crystal; space group; theory; remark; result
YTlPbI6; P312; evGW0@r2SCAN; -; calculated E_gap 4.6 eV
Al₂NiY; P4/mmm, No. 123; r2SCAN; doubtful: the cell and its end members may not have kept one structure; E_mix (ref. YAl and NiAl, both Pm-3m) 277.2 meV per atom